Co(CH2CHCH2)(CO)3 + CH3CH(CH3)OH → Co(CH3CH(CH3)O)(CO)3 + CH3CHCH2 (protonolysis, gas phase)
functional: ωB97X-D3(BJ)
first reactant's reacting Co–C bond length: 1.99 Å
Co-C Mayer BO (reacting bond, reactant 1): 1.93
Hirshfeld charge of Co in the first reactant: -0.02 e
internuclear distance of the reacting H–O bond in the second reactant: 0.96 Å
Mayer bond order of the second reactant's reacting hydrogen–oxygen bond: 0.98